Computed values

With HSE06, on the structure from r²SCAN+U, of the electrons alone, at long wavelengths, we obtain for NiTa2O6 (P321) a birefringence of 0.096 and a refractive index of 2.222.

Calculations on Mg3Be2N3F (P21/m) with HSE06, of the electrons alone, at long wavelengths yield a birefringence of 0.022 and a refractive index of 1.966.

With r²SCAN, of the electrons alone, at long wavelengths, we obtain for Si17C18 (Cm) a birefringence of 0.035 and a refractive index of 2.578.

Calculations on orthorhombic V2O5 (Pmmn) with r²SCAN+U, of the electrons alone, at long wavelengths yield a birefringence of 0.508 and a refractive index of 2.221. Experimentally, it has a refractive index of 2.42.

With r²SCAN, of the electrons alone, at long wavelengths, we obtain for YAcO3 (Pnma) a birefringence of 0.039 and a refractive index of 2.032.

Calculations on CsLuHgTe3 (Cmcm) with HSEsol, of the electrons alone, at long wavelengths yield a birefringence of 0.528 and a refractive index of 2.564.

Calculations on Ba5B4O10F2 (C2/c) with r²SCAN, of the electrons alone, at long wavelengths yield a birefringence of 0.023 and a refractive index of 1.711.

Calculations on GaVO4 (C2/m) with r²SCAN+U, of the electrons alone, at long wavelengths yield a birefringence of 0.048 and a refractive index of 2.032.

With r²SCAN, of the electrons alone, at long wavelengths, we obtain for monoclinic WO3 (P21/c) a birefringence of 0.318 and a refractive index of 2.308. Experiment gives it a size of the birefringence of 0.42 (single crystal, 298 K, maximum birefringence, modified Chaulnes method) and a refractive index of 2.5 (single crystal, 298 K, mean of principal indices, modified Chaulnes method).

With HSE06, of the electrons alone, at long wavelengths, we obtain for LuNbO4 (I41/amd) a birefringence of 0.128 and a refractive index of 1.911.

Calculations on SrGa2TiN4 (P3121) with r²SCAN, of the electrons alone, at long wavelengths yield a birefringence of 0.037 and a refractive index of 2.500.

Calculations on SrMgZn2O4 (Pmn21) with r²SCAN, of the electrons alone, at long wavelengths yield a birefringence of 0.079 and a refractive index of 1.899.

With r²SCANh, of the electrons alone, at long wavelengths, we obtain for SrCaTa2Nb2O12 (P-3) a birefringence of 0.325 and a refractive index of 1.952.

Calculations on HfNb2O7 (C2/c) with HSE06, of the electrons alone, at long wavelengths yield a birefringence of 0.125 and a refractive index of 2.171.

Calculations on LiYMgWN4 (Pc) with r²SCAN, of the electrons alone, at long wavelengths yield a birefringence of 0.105 and a refractive index of 2.260.

With r²SCANh, of the electrons alone, at long wavelengths, we obtain for CsCdAuTe2 (Cccm) a birefringence of 0.296 and a refractive index of 2.328.

With r²SCAN, of the electrons alone, at long wavelengths, we obtain for MgAl4HfN6 (Cm) a birefringence of 0.073 and a refractive index of 2.167.

With r²SCAN, of the electrons alone, at long wavelengths, we obtain for ordered Ge0.75Si0.25S2 (P-4) a birefringence of 0.045 and a refractive index of 2.286.

Calculations on Cs3TaO4 (P63mc) with PBE0, of the electrons alone, at long wavelengths yield a birefringence of 0.030 and a refractive index of 1.590.

Calculations on Pb3SnGe4Te8 (R3m) with r²SCAN, of the electrons alone, at long wavelengths yield a birefringence of 0.226 and a refractive index of 5.652.

Calculations on Cd2GaNbO6 (P21/c) with r²SCANh, of the electrons alone, at long wavelengths yield a birefringence of 0.024 and a refractive index of 2.205.

With r²SCAN, of the electrons alone, at long wavelengths, we obtain for ordered Sc0.25Al0.75N (Amm2) a birefringence of 0.024 and a refractive index of 2.218.

With r²SCAN, of the electrons alone, at long wavelengths, we obtain for ordered Hf0.75Zr0.25O2 (Pnnn) a birefringence of 0.114 and a refractive index of 2.195.

With r²SCAN, of the electrons alone, at long wavelengths, we obtain for Ba8Hf3Zr5O24 (Pm-3m) a birefringence of 0.000 and a refractive index of 2.105.